DFT-PBEsol predicts that SrPbO2 (P-3m1) (remark: doubtful) has an average high-frequency dielectric constant of 7.270 and a n<sub>avg</sub> (long-wavelength limit, mean over directions) of 2.696.

AK13 predicts that Na<sub>2</sub>SrCdSb<sub>2</sub> (P-4m2, #115) has an average high-frequency dielectric constant of 7.150 and a n<sub>avg</sub> (long-wavelength limit, mean over directions) of 2.674.

DFT-PBEsol predicts that Ga2AlPAs2 (Imm2) (remark: doubtful) has an average high-frequency dielectric constant of 11.53 and a n<sub>avg</sub> (long-wavelength limit, mean over directions) of 3.396.

DFT-PBEsol predicts that In2Al3PAs4 (Imm2) (remark: doubtful) has an average high-frequency dielectric constant of 11.01 and a n<sub>avg</sub> (long-wavelength limit, mean over directions) of 3.318.